formula; space group; system; method; remark; result
Mg4Au3Ga; P4/mmm, #123; neutral V_Mg (8-fold site), 32-atom cell; HSE06 hybrid DFT; doubtful; DOS near E_F (about ±0.4 eV) 0.246 states/eV per atom
MgWRh6; P4/mmm, #123; neutral V_Rh (site 1 of 2), 32-atom cell, from the pure elements; HSE06 hybrid DFT; doubtful: it includes the strain energy of another functional's geometry; defect formation energy 2.87 eV
Mo3B2; P4/mbm, #127; As_Mo (6-fold site), 1 in 18; DFT (PBEsol); -; DOS near E_F (about ±0.4 eV) 0.510 states/eV per atom
NbMo3Ir6Co6; Imm2, #44; -; r2SCAN meta-GGA; -; average distance from Nb to its 12 nearest neighbors 2.692 Å
1T-PtS2; P-3m1; Pd substituting for Pt, 11.1% Pd; r²SCAN+D3(BJ); -; "length of lattice vector a 3.550 Å; unit cell dimension c 5.070 Å; mean distance between the dopant and its 6 nearest neighbours 2.393 Å; atomic volume change ΔΩ/Ω_0 -0.452 %"
MgSc2Br6; C2/m, #12; atomically thin sheet, 3 layers; r²SCAN+D3(BJ); -; cleaving energy 0.24 J m-2
NbVMo2B4; Amm2; C substituting for B (site 1 of 3), 1 in 12; r2SCAN meta-GGA; -; DOS near E_F (about ±0.4 eV) 0.411 states/eV per atom
Ta2NbSi2; P4/mbm; -; r2SCAN meta-GGA; -; "calculated density 10.79 g/cc; mean nearest-neighbor separation 2.534 Å; length of lattice vector a 6.699 Å; unit cell dimension c 3.506 Å; average distance from Nb to its 4 nearest neighbors 2.636 Å; average distance from Ta to its 4 nearest neighbors 2.634 Å"
Y2NiZn; Fm-3m, #225; -; DFT (PBEsol); -; atomic volume 20.1 A^3/atom
InGa3Al2Sb6; C2, #5; neutral Al_Ga (site 2 of 3), 36-atom cell, from the pure elements; HSE06 hybrid DFT; doubtful: it includes the strain energy of another functional's geometry; defect formation energy -0.08 eV
Ca2MnIr4P3; P-4m2; Cu substituting for Ir (site 2 of 3), 25% Cu; r²SCAN+rVV10; not the ground state; "DOS near E_F (about ±0.4 eV) 0.545 states/eV per atom; spin polarisation near the Fermi level 6.40 %; net spin magnetic moment per cell 3.461 Bohr magnetons; largest local spin magnetic moment μ_spin 3.508 Bohr magnetons"
NbIr3; Pm-3m, #221; (311) facet, 3.5 Å film; r2SCAN meta-GGA; -; work function Φ 4.60 eV
ZrPd6Au2; C2/m, #12; neutral V_Pd (next to 4 Au, 5 Pd and 3 Zr), 36-atom cell, from the pure elements; BEEF-vdW; doubtful: it includes the strain energy of another functional's geometry; defect formation energy 1.34 eV
Sc5BiTe4; Immm, #71; (010) facet, 11.7 Å film; DFT (PBEsol); -; work function Φ 3.66 eV
Ba2NH; P-3m1; (11-20) surface, 7.7 Å film; MS1; -; ionization energy 1.51 eV
ScGeO; P4/nmm; (100) surface, 5.5 Å film; DFT (PBEsol); -; surface energy per unit area 1.19 J m-2
NbRuNiAl; I-4m2, #119; Ir_Ru, 1 in 8; PET-OMat-S (machine-learned potential); -; energy of substitution -0.50 eV
Ru3PtAl4; Pmmm, #47; Zn_Al (next to 6 Al and 8 Ru), 1 in 16; r2SCAN meta-GGA; -; DOS near E_F (about ±0.4 eV) 0.534 states/eV per atom
Y2Co4GaGe3; C222, #21; -; GAM; -; DOS near E_F (about ±0.4 eV) 0.821 states/eV per atom
Zr5Pb3P; P6_3/mcm, #193; neutral V_Zr (8-fold site), 36-atom cell; r2SCAN meta-GGA; -; "mean outward NN displacement Δr around the defect -0.081 Å; largest displacement magnitude among host-lattice atoms 0.090 Å"
ZnMoO4; C2/m, #12; neutral Kr_i, 24-atom cell; HSE06 hybrid DFT; -; largest displacement magnitude among host-lattice atoms 0.351 Å
LaTa2Ru3; P4/mmm; -; HSE06 hybrid DFT; -; DOS near E_F (about ±0.4 eV) 0.468 states/eV per atom
Zn3SSe2; Cc, #9; (010) facet, 17.6 Å film; DFT (PBEsol); -; surface energy per unit area 0.47 J m-2
TaSn3S4Se4; P2/m, #10; neutral V_Se (next to 1 Sn and 2 Ta), 24-atom cell; HSE06+D3(BJ); -; DOS near E_F (about ±0.4 eV) 0.140 states/eV per atom